{"compound": "C7H7NO3", "space_group": "#2", "method": "r2SCAN+rVV10", "first-neighbor distance r(H–O) [Å]": 0.97, "first-neighbor distance r(C–H) [Å]": 1.08, "first-neighbor distance r(O–N) [Å]": 1.23, "first-neighbor distance r(C–C) [Å]": 1.38}
{"compound": "ordered PdSn0.5Si0.5", "space_group": "#31", "method": "r2SCAN", "first-neighbor distance r(Pd–Si) [Å]": 2.45, "first-neighbor distance r(Pd–Sn) [Å]": 2.71}
{"compound": "Li2SrBr4", "space_group": "C2/m", "method": "r2SCAN+rVV10", "first-neighbor distance r(Li–Br) [Å]": 2.47, "first-neighbor distance r(Sr–Br) [Å]": 3.02}
{"compound": "Mn4CoPt15", "space_group": "#123", "method": "r2SCAN", "first-neighbor distance r(Co–Pt) [Å]": 2.73, "first-neighbor distance r(Pt–Pt) [Å]": 2.73, "first-neighbor distance r(Mn–Pt) [Å]": 2.76}
{"compound": "K2(BF4)F2", "space_group": "#8", "method": "r2SCAN", "first-neighbor distance r(B–F) [Å]": 1.39, "first-neighbor distance r(F–F) [Å]": 1.94, "first-neighbor distance r(K–F) [Å]": 2.66}
{"compound": "AgScPuS4", "space_group": "#74", "method": "r2SCAN", "first-neighbor distance r(Ag–S) [Å]": 2.56, "first-neighbor distance r(Sc–S) [Å]": 2.59, "first-neighbor distance r(Pu–S) [Å]": 2.68}
{"compound": "As2Po", "space_group": "#164", "method": "r2SCAN+rVV10", "first-neighbor distance r(As–As) [Å]": 2.60, "first-neighbor distance r(As–Po) [Å]": 2.87}
{"compound": "K3Pm2TbSe6", "space_group": "#12", "method": "r2SCAN+rVV10", "first-neighbor distance r(Tb–Se) [Å]": 2.90, "first-neighbor distance r(Pm–Se) [Å]": 2.95, "first-neighbor distance r(K–Se) [Å]": 3.27}